Computed values

Compound  Space group  System  Method  Remark  Result
CuGaSn  F-43m  -  DFT (r2SCAN)  -  density 7.363 g/cm³; mean distance to the nearest neighbour 2.643 Å; lattice constant a 6.103 Å; mean distance from the Cu site to its 8 nearest neighbours 2.643 Å
CsLiZn2P2  P-3m1  -  DFT (r2SCAN)  doubtful  electron effective mass 0.45 m_e
Al₂Co₃Fe  #123  -  HSEsol  -  magnetic moment 0.92 μB/atom
CuCl₃  #12  -3.6% uniaxial strain along [001], other dimensions held  rVV10  -  calculated band gap 0.32 eV
Al₂BAs₃  #119  -1.5% biaxial strain in the (001) plane  hybrid DFT (HSE06)  -  calculated band gap 1.48 eV
HfTi4Mn  P-1  -  hybrid DFT (HSE06)  -  density of states within about 0.4 eV of the Fermi level 0.512 states/eV per atom
Ga₂In₂P₃Sb  #35  -  hybrid DFT (HSE06)  -  calculated smallest direct gap 0.748 eV
Au₄Cs₄Se₂TeS  #44  -  vdW-DF3-opt1  -  volume 35.2 Å³/atom